{"compound": "As vacancy near the Al2O3/Ga-terminated GaAs(001) interface", "system": "distance into GaAs from interface 1: 1.7 Å (upper cation-terminated (001) face of GaAs, Al2O3 overlayer)", "method": "DFT-HSE06", "remark": "one site in one model; includes a wider rearrangement of the stack; this method missed its lab check", "transition level above valence band of GaAs (+1/-1) [eV]": 0.92}